Calculated properties

| compound | space group | case | functional | lowest optical phonon at the zone centre (negative if imaginary) [cm⁻¹] |
|---|---|---|---|---|
| Cs2KRbSe6 | Cm, monoclinic | - | PET-OMAD-S (machine-learned potential) | 28.97 |
| AlB3N2P2 | Pmm2, orthorhombic | - | PET-MAD-S 1.6 (machine-learned potential) | 69.49 |
| HfTiMo2N2 | Pm, monoclinic | - | MACE-MPA-0 (machine-learned potential) | 85.67 |
| C3H20N4S10 | Fmm2 | at 1.5 GPa | r2SCAN+D3(BJ) | 24.32 |
| CuSbTe3 | Cmc21, orthorhombic | - | MACE-MPA-0 (machine-learned potential) | 13.27 |
| GeCO4 | I-4, tetragonal | - | MACE-MPA-0 (machine-learned potential) | 174.3 |
| LiBi3O8 | C2/m, monoclinic | - | SevenNet-0 (machine-learned potential) | -99.71 |
| Rh7Cd | Fm-3m, cubic | - | PET-OMat-S (machine-learned potential) | 88.78 |